DFT (r2SCAN) predicts that As substituting for Si at the Σ9 (221)[1-10] symmetric tilt grain boundary in diamond-cubic Si (most stable site, charge 0, one solute atom per 1.33 nm²) (remark: a carrier is delocalized, so it depends on the cell's size) has a shortest As-Si distance from the solute of 2.37 angstrom, a QTAIM charge of the As solute of -1.26 e and a Voronoi cell volume of the As solute of 20.4 Å3.
r2SCAN+rVV10 gives the band of the bend of OH bonded to Hf (one mode per cell) at the reacting site before the step O-H* + TiCl4 → O-TiCl3* + HCl on HfO₂(1̄11) (monoclinic, hydroxylated, terminal OH 2.3/nm², bridging OH 2.3/nm²) (1.3 nm² supercell) a contribution of the assigned motion to the band of 79 %.
LAK on r2SCAN geometries gives an In atom (neighbours O at 2.13, 2.15, 2.15, 2.24, 2.29 and 2.50 Å; nearest metal Ga at 3.09 Å; 2.07 Å from the defect) at an O vacancy (charge +1; the missing O was bonded to 1 In, 1 Ga and 2 Zn; nearest metals Ga at 2.0 Å, In at 2.1 Å, Zn at 2.7 Å, Zn at 2.8 Å and In at 3.3 Å) in InGaZnO₄ (amorphous, low density, 4.75 g/cm³) (remark: not checked against measurements; a learned potential made the glass; the isotropic part lacks core polarization; this form is never the stable one in HSE06) an isotropic ¹¹⁵In HFCC of 108 MHz, an A_min(¹¹⁵In) (hyperfine principal value of smallest magnitude) of 106 MHz, a ¹¹⁵In A-tensor principal value (middle by absolute value) of 107 MHz and a principal hyperfine parameter Aii of ¹¹⁵In (largest in magnitude) of 111 MHz.
RPBE on rescaled r2SCAN geometries predicts that S at a vacancy trap on the Al sublattice of Al₂Au (Fm3̄m) (S coordination: 4 Au + 6 Al) (remark: not checked against measurements; the lowest interstitial has a host atom off its site, which may take a high barrier to reach; in the undisturbed crystal it would dissolve less, bind to vacancies more strongly and perhaps move faster) has an interstitial S–vacancy binding energy without zero-point correction (positive = attractive) of 1.64 eV and a S–vacancy binding energy (relative to interstitial S, positive for attraction, with r2SCAN ZPE correction) of 1.65 eV.
r2SCAN+rVV10 gives a bilayer of BiTeBr (Te-Bi-Br from the bottom) on BiTeBr (Br-Bi-Te from the bottom) sliding from AcB CbA to AcB AcB stacking (stacking listed bottom to top, anions in uppercase) (remark: not checked against measurements) a peak interlayer shear stress (out of AcB AcB stacking) of 339 MPa.
RPBE ΔSCF on r2SCAN+rVV10 geometries predicts that a C atom (bonded to 3 H and Al) of intact adsorbed AlMeCl2 on Ru(0001), with a full layer of H in fcc hollows (coverage 0.99 per nm²) (remark: not checked against measurements) has a core-level C 1s binding-energy shift (relative to C bonded to 3 H and Al in gaseous AlMeCl2, after adding the adsorbate-free surface's work function) of -2.84 eV.
LAK on r2SCAN geometries gives an O atom (bonded to 3 In and 1 Zn; 3.68 Å from the defect) at interstitial H (charge -1; as a hydroxyl; nearest metals Zn at 2.4 Å, Zn at 2.4 Å, Zn at 2.5 Å, In at 2.5 Å and In at 3.1 Å) in amorphous indium zinc oxide with an atomic In:Zn ratio of 5:1 (remark: such values missed their lab check; a learned potential made the glass; metals trap two of the electrons, and in HSE06 such forms are almost never as stable as charge +1; includes a lasting rearrangement of the glass) a C_Q(¹⁷O) of -1.88 MHz.
harmonic transition-state theory on rev-vdW-DF2 predicts that the decomposition of adsorbed Si₂H₆ to adsorbed SiH₃SiH₂ and adsorbed H on silicon-terminated Mo₃Si(110) with 8.9 preadsorbed silicon atoms per square nanometer (1.35 nm² surface supercell) (remark: this method missed its lab check on clean surfaces' barriers) has a log10 of the forward rate constant in s⁻¹ at 200 °C of 7.0, a log10 of the forward rate constant in s⁻¹ at 300 °C of 7.8, a log10 of the forward rate constant in s⁻¹ at 400 °C of 8.3, a log10 of the backward rate constant in site⁻¹ s⁻¹ at 300 °C and unit coverages of 0.9 and a common logarithm of the reaction probability per molecule striking the surface from the gas at 300 °C of -3.4.
HISS gives a defect pair of a substitutional S impurity at the O site and a substitutional Zr impurity at the Si site in alpha-quartz SiO₂ (N↑ − N↓ equivalent to 0 μB at q = +2 and 1 μB at q = +1, higher-lying local minimum at q = +2) (remark: it has rearranged away from the named sites; a lower electronic state was found; one vibration describes it poorly; such values missed their lab check) a SHR in charge state +2, from the geometry of charge state +1 of 55, an effective phonon frequency ħΩ for charge state +2 in the +2/+1 configuration coordinate diagram of 41 meV, a SHR in charge state +1, from the geometry of charge state +2 of 180, an effective phonon frequency ħΩ for charge state +1 in the +2/+1 configuration coordinate diagram of 21 meV and an emission FWHM at 0 K for electron capture in charge state +2 of 0.79 eV.
DFT (r2SCAN) predicts that an O atom (bonded to 2 Ga and 2 Zn; to 2 Ga and 1 Zn without the defect; 2.66 Å from the defect) at an O vacancy holding two H (charge 0; as two H on metals; the missing O was bonded to 2 Ga and 1 Zn; nearest metals Ga at 1.8 Å, Ga at 2.1 Å, Zn at 2.1 Å, Ga at 3.5 Å and Zn at 3.7 Å) in amorphous gallium zinc oxide with an atomic Ga:Zn ratio of 1:1 (remark: not checked against measurements; a learned potential made the glass; with the core hole its sign may differ) has an O 1s BE shift (initial state only) vs. mean O BE of the defect-free film of 0.20 eV and a ΔEB(O 1s, initial state) with respect to the same site in the defect-free cell of -0.04 eV.
ωB97M-V/C-PCM//B3LYP-D4 predicts that the cleavage of the Si–Cl bond in the Si(SiH₃)₃–Cl cluster model of halogen-etched silicon by OH⁻ in aqueous solution (no additional explicit H2O molecules, 1 mol/L etchant, direct route without an adduct) (remark: this method missed its lab check; with so few waters the separated reactants lie too high, so the etchant seems too reactive) has a relative Gibbs energy of the pre-reactive complex (25 °C, separated reactants as zero) of 21.5 kJ/mol and a Gibbs free energy of the product complex relative to the separated reactants at 25 °C of -172.1 kJ/mol.
r2SCAN ΔSCF on r2SCAN+rVV10 geometries predicts that an O atom (in CO2; bonded to C, and to Al of the surface) of reacted CO2 (turned into CH2NO2 (with NH2 from the slab, on Al)) on AlN(0001), with NH2 on three in four of the top Al atoms and NH3 on the rest (coverage 1.00 per nm²) (remark: not checked against measurements; the slab has an unscreened polarization field; other products may be lower) has an O 1s binding energy shift relative to O bonded to C in gas-phase CO₂ of -5.30 eV, an initial-state contribution to the oxygen 1s chemical shift from oxygen bonded to carbon in CO₂ vapour of -2.74 eV and an electronic relaxation part of the oxygen 1s XPS shift, referenced to O attached to C in CO₂ vapour of -2.56 eV.
hybrid DFT (HSE06) gives a substitutional As impurity at the Te site in ZnTe (charge state -1) an As self-force constant (same in all directions) of 10.7 eV/Å².
hybrid DFT (HSE06) gives N on O's site near the interface of amorphous SiO2 on amorphous InGaZnO4 (3.0 Å into the amorphous InGaZnO4 from interface 1, at a site bonded to 1 Ga + 1 In + 2 Zn) (remark: one site in one model; a metastable level; the glass itself may hold the carrier; includes a wider rearrangement of the stack; not converged with the cell's size; an unsure charge correction; its depth differs with its charge; this method missed its lab check) a trap energy ET − EV for the +3/+2 transition, with respect to the a-InGaZnO₄ valence band of 2.58 eV, a (+3/+2) charge transition level below the CBM of amorphous InGaZnO₄ of 0.04 eV, a trap energy ET − EV for the +3/+2 transition, with respect to the a-SiO₂ valence band of 2.95 eV and a (+3/+2) charge transition level below the CBM of amorphous SiO₂ of 4.52 eV.
DD-PBE0 on HSE06 geometries predicts that Ca on Al's site next to Hf on Al's site in alpha-Al2O3 (R-3c) (charge -1, spin 1/2, about C3 symmetry, nucleus: O with 2 Al at 1.81 to 1.82 Å, 1 Hf at 2.13 Å and 1 Ca at 2.29 Å, 2.13 Å from the atom with the most spin, mean of 3 alike) has an isotropic ¹⁷O HFCC of -3.79 MHz, a ¹⁷O dipolar hyperfine coupling T (A∥ = a_iso + 2T) of -2.89 MHz, a nuclear quadrupole coupling constant of ¹⁷O of -3.43 MHz and an integrated spin magnetization in the atom's Voronoi volume of 0.035 electrons.
r2SCAN ΔSCF gives N on O's site next to Si on Hf's site in HfZrO4 (Pc) (polar orthorhombic phase, Hf and Zr in alternate (001) planes, charge +3, on the O site with 2 Hf at 2.04 to 2.13 Å and 1 Zr at 2.17 Å, atom: Si with 4 O at 1.69 to 1.80 Å and 1 N at 1.81 Å, part of the defect) (remark: such values missed their lab check; the frozen core may make Si's shifts 10 to 20% too large) a Si 2p core-level binding energy shift relative to substitutional Si on the Hf site in charge state 0 of 0.24 eV, an initial-state contribution to the Si 2p core-level shift relative to substitutional Si on the Hf site in charge state 0 of 0.53 eV and a final-state screening term in ΔEB(Si 2p) relative to Si_Hf(q = 0) of -0.29 eV.